{"formula": "gas-phase reaction SH → S + H", "xc": "a collision-limit estimate on CCSD(T)//PBE0-D3(BJ)", "remark": "not checked against measurements", "log10 of an upper bound on the high-pressure rate constant in s⁻¹ (200 °C)": -23.3, "log10 of an upper bound on the high-pressure rate constant in s⁻¹ (300 °C)": -16.6, "log10 of an upper bound on the high-pressure rate constant in s⁻¹ (400 °C)": -11.8}